When PtTe₄Ti [P2/m] is calculated with vdW-DF2, the calculated VBM–CBM gap is 0.00 eV.

When CsRbV2N4 [F-43m] (-3.6% biaxial strain in the (001) plane) is calculated with HSE06 hybrid DFT, the calculated VBM–CBM gap is 1.22 eV.

We ran rev-vdW-DF2 on AgCa₂CuLa₂Pd₂ [Cm] (1.5 GPa) and found that its calculated VBM–CBM gap is 0.00 eV.

When FePd7 [Fm-3m] (+2.25% biaxial strain in the (110) plane) is calculated with TM, the calculated VBM–CBM gap is 0.00 eV.

When AlH₆Lu [R3̄m] (2 GPa) is calculated with r2SCAN meta-GGA, the calculated VBM–CBM gap is 2.53 eV.

When Pb₂SSe₅Zn₄ [Cm] is calculated with HSE06 hybrid DFT, the calculated VBM–CBM gap is 1.94 eV.

When Hf₂Ni₄Sb₄Zr [I4̄2m] is calculated with HISS, the calculated VBM–CBM gap is 0.90 eV.

When CsCl-type RuTi (uniaxial [111] strain of +1.5%, laterally clamped) is calculated with HSE06 hybrid DFT, the calculated VBM–CBM gap is 0.00 eV. Experiment gives unstrained RuTi (B2, Pm-3m) a band gap of 0 eV (a metal, no gap).